{"formula": "atomic H on H-precovered (10.7 nm⁻²) Al/Ni-terminated NiAl(110)", "case": "0.94 nm² cell", "xc": "rev-vdW-DF2", "shortest bond from adsorbate H to surface Ni [Å]": 1.61, "shortest bond from adsorbate H to surface Al [Å]": 1.94}